DFT results

Compound, System, Theory, Remark, O 1s core-level shift (CLS) from the mean O binding energy in the pristine film [eV]
a-InGaZnO4, "O atom (neighbours Ga at 1.95 Å (which has 4 O), Zn at 2.11 Å (4 O), Zn at 2.17 Å (5 O), In at 2.20 Å (5 O); 2.24 Å from the defect) at an O vacancy (charge +2; the missing O was bonded to 1 In, 1 Ga and 2 Zn; nearest metals Zn at 1.9 Å, Ga at 2.4 Å, Zn at 2.5 Å, In at 2.6 Å and Ga at 3.4 Å)", HSE06 ΔSCF on r²SCAN geometries, "not checked against measurements; a learned potential made the glass; includes a lasting rearrangement of the glass; without the cell's charged background, about 0.2 eV higher per unit of positive charge", 0.67